DFT results

| Crystal | Space group | Case | Method | Remark | Result |
|---|---|---|---|---|---|
| La3LuO6 | P3m1 | +3.6% uniaxial strain along [0001] | r2SCAN+D3(BJ) | - | volume 15.6 Å³/atom |
| Mg2Rh | I4/mcm | - | SevenNet-l3i5 (machine-learned potential) | - | shear modulus (Hill average) 21.76 GPa; Young's modulus (Hill average) 59.18 GPa; elastic constant C11 98.89 GPa; elastic constant C12 69.24 GPa; elastic constant C13 51.70 GPa; elastic constant C33 93.05 GPa |
| SrPdH4 | Immm | - | DFT-HSE06 | without LO-TO splitting | top optical phonon 1968 cm-1 |
| K2CuI | Cmcm | - | PET-MAD-S 1.6 (machine-learned potential) | - | bulk modulus 10 GPa |
| Mg$_2$ScPd$_3$ | P4/mmm | +3% strain applied along the [110] axis | DFT-PBEsol | doubtful | energy relative to the unstrained cell 3.782 meV/atom |
| SrScPt$_2$Zn | I-4m2 | - | DFT-HSE06 | - | calculated band gap 0.00 eV |
| InGa$_2$ | I4$_1$/amd | - | vdW-DF-cx | - | volume 21.6 Å³/atom |
| In$_3$GaSe$_2$S$_2$ | R3m | -1.5% strain applied along the [11-20] axis | HSE06+D3(BJ) | - | volume 25.3 Å³/atom |
| GdCoSi$_3$ | Fmm2 | - | PBEsol+SOC | - | density of states within about 0.4 eV of the Fermi level 0.370 states/eV per atom; largest spin moment on one atom 6.695 μB; largest orbital moment on one atom, in size 0.066 μB |
| ZnSnSbBi | R3m | - | DFT-r2SCAN | - | energy of formation 0.02 eV/atom |
| Ca$_2$Ag$_2$SeTeF$_2$ | P4mm | - | DFT-r2SCAN | without LO-TO splitting | top optical phonon 294 cm-1 |
| WCu4Al3 | P4/mmm | - | DFT-HSE06 | doubtful: it relaxed to a cell whose proportions differ from the given one's by over 8% | volume 13.1 Å³/atom |